First-principles data

## In- and Nb-codoped o-ZrO₂ (Pca2₁), In at 6.25% and Nb at 6.25% of the cation sublattice, stress-free, one quasi-random Zr28In2Nb2O64 cell, uniform polarization reversal through the tetragonal structure
r²SCAN+rVV10 results
mean distance moved by the anions relative to the cations: 0.572 Å
effective anion charge averaged over the switching path: -1.98 e

## normal Si-Si bond near the interface between Si(001) and Si₄O₅N₂, 0.1 Å into the amorphous Si4O5N2 from interface 2, total charge 0, reaction: Si-Si + HF → Si-F + H-Si
r²SCAN+rVV10 results
remark: one path at one site in one model; not checked against measurements
transition-state energy, E_TS, with the bare neutral site and HF in the gas phase as the energy zero: 1.37 eV
energy of the final state with respect to the neutral site plus free HF: 0.35 eV

## bare Mo(110) surface, Co atom (in C5H5Co; bonded to 5 C, and to 4 Mo of the surface) of the adsorbed product of the step Co(C5H5)(CO)* → Co(C5H5)* + CO* (earlier: CoCp(CO)2 dissociates at its bond to CO), coverage 0.89 per nm²
RPBE ΔSCF on r²SCAN+rVV10 geometries results
remark: its lab check passed, but had no case like this; its calibration, in a metal, may not carry over; the product may have lower forms; less sure for a transition metal in a compound
Fermi-referenced Co 2p3/2 XPS binding energy calibrated to a single measured peak: 778.63 eV

## the reaction SiI3* → SiI2* + I* on Si-terminated tetragonal WSi2(112)
rev-vdW-DF2 results
d_TS(I-Si), breaking bond: 3.18 Å
imaginary frequency of the transition state (magnitude, rigid slab): 84 cm⁻¹
net Bader charge of the adsorbate at the transition state: -0.48 e
ZPE difference between transition state and initial state: -0.03 eV

## t-HfO₂ (101) slab in vacuum (P42/nmc, 5 cation layers), indexed on a 3.6 × 3.6 × 5.2 Å cell, 1×2 cell, bare
PBEsol on r²SCAN+rVV10 geometries results
remark: not checked against measurements
energy of the parent bulk crystal relative to the bulk monoclinic (P21/c) phase: 134.8 meV per cation

## aqueous oxidation of the Si-H bond of SiH(SiH3)2-H (a cluster model of silicon) by H2O2 with NH3, 3 further explicit waters, etchant at 1 mol/L, its parts already together, multistep oxidation
ωB97M-V/SMD//B3LYP-D4 results
remark: this method missed its lab check; the change with temperature is unreliable
free energy of activation ΔG_act (80 °C, max. rise from reactants or any prior minimum): 122.8 kJ mol⁻¹
log10 k (Eyring, per bond, k in s⁻¹, 80 °C, 1 M preassociated etchant): -5.3

## CuAl₂ (copper dialuminide) (I4/mcm, no. 140), one N atom captured by the Cu monovacancy
RPBE on rescaled r²SCAN geometries results
remark: not checked against measurements
common logarithm of the vacancy content per matrix atom that puts half of the N in N–vacancy complexes at 100 °C: -3.8
common logarithm of the vacancy content per matrix atom that puts half of the N in N–vacancy complexes at 400 °C: -2.6
common logarithm of the vacancy content per matrix atom that puts half of the N in N–vacancy complexes at 800 °C: -2.0

## gas-phase dissociative electron attachment e⁻ + NiCp → Ni + Cp⁻
B2GP-PLYP-D3(BJ)//ωB97X-D3(BJ) results
remark: not checked against measurements
reaction threshold energy from thermochemistry at 0 K: 1.05 eV

## gaseous VOF2⁺, singlet, cation of: difluorooxovanadium
ωB97X-D3(BJ) results
vibrational wavenumber in the harmonic approximation (mode 1 out of 6, lowest first): 172 cm⁻¹
vibrational wavenumber in the harmonic approximation (mode 2 out of 6, lowest first): 277 cm⁻¹
vibrational wavenumber in the harmonic approximation (mode 3 out of 6, lowest first): 341 cm⁻¹
vibrational wavenumber in the harmonic approximation (mode 4 out of 6, lowest first): 844 cm⁻¹
vibrational wavenumber in the harmonic approximation (mode 5 out of 6, lowest first): 926 cm⁻¹
vibrational wavenumber in the harmonic approximation (mode 6 out of 6, lowest first): 1248 cm⁻¹

## CaGa₂ (P6₃/mmc, no. 194), r2SCAN structure
LAK results
mean Fermi velocity v_F: 6.35 ×10⁵ m/s

## amorphous Al₂O₃ with 7.2×10¹⁴ OH/cm², reaction [C4H7O2]* + Mo(CO)6 → [C4H7O2]Mo(CO)5* + CO at a full inhibitor layer of butanoic acid (bound by nPrCOOH + OH* → C4H7O2* + H2O; 4.5 per nm²), less one molecule per cell,, 1.11 nm² cell
ωB97M-V//r²SCAN+rVV10 results
remark: not checked against measurements; one patch of a glass that a learned potential made; the reference layer relaxed to a lower form; the slab has a lower form
energy change of reaction from isolated reactants to adsorbed products: 0.18 eV
E(separated products) − E(separated reactants): 0.26 eV

## Al (aluminum) (Fm3̄m, no. 225), freestanding 1.83-nm-thick (110)-oriented thin film, 13 atomic layers
r²SCAN results
Fermi-level DOS per atom: 0.393 states/(eV atom)

## F-covered W(110) (0.9 F atoms per nm² on the terrace), etch step *WO2F + *F → WO2F2(g) (the W is an adatom, and takes F from the terrace), 1.13 nm² cell
r²SCAN+rVV10 results
remark: not checked against measurements
ΔE_rxn (to separated products): 4.37 eV
energy change of the surface reaction up to the adsorbed products, without desorption: 0.64 eV
energy of the desorbed gaseous product relative to its adsorbed state: 3.73 eV
reaction energy, final state the adsorbed product in its most stable form found: 0.11 eV
E_des (from the most stable adsorbed form found): 4.26 eV

## monoclinic ZrO2 (P21/c), vacancy of O next to interstitial H, charge -1, at a 4-fold site of O, C1 symmetry, local vibrational mode: the highest of 2
r²SCAN results
remark: the structure may be metastable in r2SCAN
H→D isotope shift of the defect's harmonic vibrational frequency: -414.3 cm⁻¹
ν(H)/ν(D) (harmonic, H → D at the defect): 1.401

## amorphous Al₂O₃ capacitor with TaN(001) electrodes and 4.8 excess O atoms per nm², O atom (bonded to 2 Al at 1.72 to 1.74 Å with an angle of 123°; 4.3 Å into the amorphous Al2O3 from the electrode's outer plane) in a stack
PBEsol ΔSCF on r²SCAN geometries results
remark: atoms' shifts narrowly missed their lab check; one small model of the interface; the stack has a lower, rebuilt form; the shift's zero is unsure by a few tenths of an eV
O 1s core-level shift with respect to the mean binding energy in a-Al₂O₃ 3–5.5 Å from the metal: -1.17 eV
initial-state part of the O 1s XPS chemical shift, measured from the mean peak position 3–5.5 Å away from the metal in the amorphous Al₂O₃: -1.04 eV
O 1s final-state shift vs. the mean BE in a-Al₂O₃ at 3–5.5 Å from the metal: -0.13 eV

## interstitial H in amorphous In-Ga oxide (In:Ga = 1:1), charge 0, with H bonded to Ga at 1.92 Å, and 2.11 Å from the nearest O
r²SCAN results
remark: a learned potential made the glass
Bader charge of H: -0.08 e